First-principles data

| crystal | symmetry | system | theory | remark | result |
|---|---|---|---|---|---|
| cubic PtCo₃ | Pm3̄m, cubic | (110) in-plane biaxial strain of -1.6% | PBEsol+DMFT | - | largest lasting moment of a d shell in the paramagnet 0.813 μB; largest instantaneous moment of a d shell 1.642 μB; mass enhancement of the quasiparticles 2.195 |
| orthorhombic Cs₂PbTe₂ | Ibam, orthorhombic | (001) in-plane biaxial strain of -2.4% | GW (G0W0@r2SCAN) | - | calculated smallest direct gap 2.625 eV |
| cubic TaPt | Pm3̄m, cubic | - | PET-OMat-S (machine-learned potential) | without LO-TO splitting | highest zone-center phonon 50 cm⁻¹ |
| L12-ordered Au₃Cu | - | (110) in-plane biaxial strain of +1% | DFT-LDA | doubtful | density of states within about 0.2 eV of the Fermi level 0.325 states/eV per atom; mean Fermi velocity 8.328 10⁵ m/s |
| tetragonal Ag₈Co | I4/mmm, tetragonal | - | HSE12 | not the ground state | density of states within about 0.2 eV of the Fermi level 0.226 states/eV per atom; spin polarisation near the Fermi level -4.71 %; largest spin moment on one atom 2.062 μB |
| orthorhombic MgSnHfO₄ | Imma, orthorhombic | - | r²SCAN | - | hole mass (harmonic mean over directions) 0.634 m_e |
| monoclinic GdC₂ | C2/m, monoclinic | - | HSE | - | magnetic moment 2.33 μB per atom |
| cubic Ba₄Pd | Pm3̄m, cubic | - | DFT-LDA | - | density of states within about 0.2 eV of the Fermi level 0.858 states/eV per atom; shear modulus (Hill average) 8.11 GPa; Young's modulus (Hill average) 21.45 GPa; elastic constant C11 33.04 GPa; elastic constant C12 13.73 GPa; elastic constant C44 7.22 GPa |
| monoclinic TiWNiCu | Pm, monoclinic | - | HSE | doubtful: it includes the strain energy of another functional's geometry | formation energy 0.03 eV per atom |
| hexagonal Zr₃PtNiAgAl₃ | P6̄2m, hexagonal | - | GGA-PBEsol | - | volume 17.1 Å³ per atom |
| In2PbZrO6 | R3 | - | mBJ | - | electron effective mass 1.25 electron masses |
| rhombohedral La₂S₂Se | R3̄m, rhombohedral | - | PET-OMat-S+D3(BJ) (machine-learned potential) | - | volume 29.5 Å³ per atom |